First-principles data

r2SCAN gives CrFe2Si3 (Cmmm) a bulk modulus of 165 GPa.

r2SCAN predicts that Pd7PbAs2 (No. 139) (remark: doubtful) has a density of states within about 0.2 eV of the Fermi level of 0.431 states/eV per atom.

mBJ predicts that Ba2MgSO6 (Fm-3m) has a mean electron mass of 0.46 electron masses.

mBEEF gives TaCu2 (No. 69) (remark: doubtful: it includes the strain energy of another functional's geometry) an energy of formation of 0.10 eV per atom.